{"compound": "AlPtTa", "space_group": "I4mm", "method": "r2SCAN", "average Ta Bader charge [e]": 0.31, "average Pt Bader charge [e]": -1.75, "average Al Bader charge [e]": 1.44}
{"compound": "C25H25BrO5", "space_group": "P1", "method": "r2SCAN+rVV10", "average C Bader charge [e]": 0.19, "average H Bader charge [e]": 0.06, "average O Bader charge [e]": -1.19, "average Br Bader charge [e]": -0.10}
{"compound": "Zn13Ba", "space_group": "Fm-3c", "method": "r2SCAN", "average Ba Bader charge [e]": 1.21, "average Zn Bader charge [e]": -0.09}
{"compound": "PbKGeBr5", "space_group": "C2/c", "method": "r2SCAN+rVV10", "average K Bader charge [e]": 0.87, "average Pb Bader charge [e]": 1.20, "average Ge Bader charge [e]": 1.00, "average Br Bader charge [e]": -0.61}
{"compound": "RuZr3Sc3Te2", "space_group": "P-62m", "method": "r2SCAN", "average Sc Bader charge [e]": 1.31, "average Zr Bader charge [e]": 0.83, "average Ru Bader charge [e]": -2.88, "average Te Bader charge [e]": -1.78}
{"compound": "LaB", "space_group": "Cmcm", "method": "r2SCAN+rVV10", "average La Bader charge [e]": 0.88, "average B Bader charge [e]": -0.88}
{"compound": "Fe(SO4)2", "space_group": "C2/m", "method": "r2SCAN+U+rVV10", "average Fe Bader charge [e]": 2.02, "average S Bader charge [e]": 4.00, "average O Bader charge [e]": -1.25}
{"compound": "AlRhFeMn", "space_group": "P-4m2", "method": "r2SCAN", "average Mn Bader charge [e]": 0.59, "average Fe Bader charge [e]": -0.35, "average Rh Bader charge [e]": -1.93, "average Al Bader charge [e]": 1.69}
{"compound": "H5O2BF4", "space_group": "P21/c", "method": "r2SCAN+rVV10", "average H Bader charge [e]": 0.67, "average B Bader charge [e]": 2.52, "average O Bader charge [e]": -1.22, "average F Bader charge [e]": -0.85}
{"compound": "SnRh3Mn2", "space_group": "Cmmm", "method": "r2SCAN", "average Mn Bader charge [e]": 0.84, "average Rh Bader charge [e]": -0.80, "average Sn Bader charge [e]": 0.71}
{"compound": "Ga2Ni", "space_group": "I4/mmm", "method": "r2SCAN", "average Ni Bader charge [e]": -0.57, "average Ga Bader charge [e]": 0.29}
{"compound": "C6H18N8O6S2", "space_group": "P-1", "method": "r2SCAN+rVV10", "average C Bader charge [e]": 1.46, "average H Bader charge [e]": 0.53, "average O Bader charge [e]": -1.28, "average N Bader charge [e]": -1.32, "average S Bader charge [e]": -0.02}